Calculated properties

crystal  space group  system  functional  remark  result
HfO2: monoclinic HfO2 with 2 Al and 2 H added, and 2 Hf and 1 O removed, in charge state +2, structure 42f2a7  -  -  Ours   (PBEsol)  -  relative energy (starting structure = 0) 0.07 eV
Si: silicon with 2 Pt and 2 H added, in charge state −2, structure 05c96a  -  -  Ours   (PBEsol)  -  relative energy (starting structure = 0) -0.37 eV
(0 0 1) KIr$_{2}$SiB surface  I4mm  another cut  DFT-r2SCAN  -  surface energy 0.6 J/m^2
(1 5 0) LaNiSi$_{2}$ surface  Cmcm  no spin  DFT-r2SCAN  -  workfunction 3.7 eV
brannerite-type ZnV$_{2}$O$_{6}$  -  -  r2SCAN+rVV10  -  net magnetic moment μ 0.0 μ_B/atom
(1 0 0) Mo$_{5}$SiSb$_{2}$ surface  I4/mcm  -  DFT-r2SCAN  -  workfunction 4.6 eV
Re$_{10}$Ga$_{11}$Si$_{9}$  P4  -  DFT-r2SCAN  -  net magnetic moment μ 0.0 μ_B/atom
MgCN$_{2}$  R$\bar{3}$m  -  DFT-r2SCAN  -  crystal density 2.46 g/cm3; energy above the convex hull of competing phases -317 meV/atom; cohesion energy 5.48 eV atom⁻¹
MgMo$_{2}$S$_{7}$  P$\bar{4}$2$_{1}$m  -  r2SCAN+rVV10  -  ΔE$_{f}$ -0.5 eV atom⁻¹
InAlS2  C2/c  -  r2SCAN+rVV10  -  computed bandgap 0.7 eV
AlN: AlN with 1 C, 2 Sc and 1 H added, and 2 Al and 1 N removed, in charge state +1, structure 3dac07  -  -  Ours   (PBEsol)  -  relative energy (starting structure = 0) -0.42 eV
electron-doped CN/Ge$_{4}$Si$_{2}$/Br (ε = +2%, n = 2×10¹³ cm⁻²)  -  -  Ours   (LDA, rigid bands)  -  energy-gap Stark shift 5 meV; capacitance-equivalent thickness (CET) 1.93 nm
Si with 45% Ge, doped with 10^20.22 cm⁻³ Ga, grown at 600 °C  -  -  Ours   (r2SCAN)  in holes, at the solubility limit  log10 of the doping limit in cm⁻³ 20.27
Ba$_{2}$HfZrO$_{6}$  Fm$\bar{3}$m  -  DFT-r2SCAN  -  crystal density 7.22 g/cm3; energy above the convex hull of competing phases 0 meV/atom; cohesion energy 6.94 eV atom⁻¹
(0001) ZrCl$_{2}$ surface  R$\bar{3}$m  -  HSE06, with the vacuum from r2SCAN+rVV10  -  HSE06 ionization potential 4.25 eV; E$_{vac}$ − E$_{CBM}$ (HSE06, most stable face) 2.90 eV
NaBaH3  R-3c  element: H, temperature: 600, vacancies: 0  PET-MAD corrected by r2SCAN, by classical dynamics  an upper limit  log₁₀ H tracer diffusivity (or upper bound) in the defect-free crystal at 600 K from MD with a DFT-corrected potential -8.12 cm²/s; log₁₀ H-ion conductivity (or upper bound) of the defect-free crystal at 600 K from MD with a DFT-corrected potential -2.91 S/cm
SnS:Tl ([Tl] = 10^18.75 cm⁻³, growth temperature 300 °C, anion share 1)  -  -  HSE (33% exact exchange) defect energies in mass action  -  decimal logarithm of the hole number density per cubic centimetre 18.75; common logarithm of the compensating charge per cubic centimetre 13.49; base-10 logarithm of the equilibrium solubility in cm⁻³ 18.93; μ − μ$_{sat}$ -0.0407 eV
β1-Ni$_{3}$Si  -  -  DFT-r2SCAN  -  net magnetic moment μ 0.0 μ_B/atom
NaZr3P4  R-3m  -  DFT-r2SCAN  -  mean atomic volume 20 Å^3/atom
La3Pb  Pm-3m  -  DFT-PBE  -  ΔE$_{f}$ -0.4 eV atom⁻¹
HoPtAs  P63/mmc  -  DFT-r2SCAN  -  mean atomic volume 20 Å^3/atom
rhombohedral Cu1 Ni3 Tb1 Zn1  R3m, No. 160  -  DFT-PBEsol  4f moments left out  net magnetic moment μ 0.0 μ_B/atom
LuSbO$_{4}$  Cmmm  -  r2SCAN+rVV10  -  mean atomic volume 13 Å^3/atom
In2GaAlO6  P-6m2  -  r2SCAN+rVV10  -  mean atomic volume 11 Å^3/atom
CsTh$_{2}$Te$_{6}$  Amm2  -  DFT-PBE  -  mean atomic volume 39 Å^3/atom
(11$\bar{2}$2) Mo$_{5}$N$_{6}$ surface  P6$_{3}$/mcm  -  DFT-r2SCAN  -  surface energy 2.1 J/m^2
(1 1 2) SrAg$_{2}$Si$_{2}$ surface  I4/mmm  -  DFT-PBE  -  workfunction 3.9 eV
(1 0 0) BaLa$_{3}$ surface  Pm$\bar{3}$m  -  DFT-PBE  -  surface energy 0.5 J/m^2
(0 0 1) HfGeTe surface  P4/nmm  -  r2SCAN+rVV10  -  surface energy 0.3 J/m^2
BeB$_{2}$S$_{4}$  I$\bar{4}$  H$_{i}$  the study of a defect (r2SCAN, against HSE06's band edges)  -  defect formation energy E$_{f}$ (E$_{F}$ at midgap, most favorable chemical potentials) 1.72 eV
SrAl$_{2}$O$_{4}$  P6$_{3}$22  -  DFT-r2SCAN  -  crystal density 3.49 g/cm3; energy above the convex hull of competing phases 44 meV/atom; cohesion energy 6.18 eV atom⁻¹
LaTeBr  Pnma  -  DFT-r2SCAN  -  mean atomic volume 31 Å^3/atom